DFT-r2SCAN gives Sb substituting for Mg in MgSc2MoO6 in R3 (1 in 4) a net spin magnetization integrated over the cell of 9 μ_B and a maximum local spin moment of 1.719 μ_B.